First-principles data

According to r2SCAN, CrCuTe$_4$ (P2/m, no. 10) ((100)-plane biaxial strain: -3%) has a volume of 25.9 Å^3/atom.

According to rMGGAC, NbMoSeTe$_3$ (P3m1, no. 156) ((0001)-plane biaxial strain: -3%) has a magnetic moment per atom of 0.13 Bohr magnetons per atom.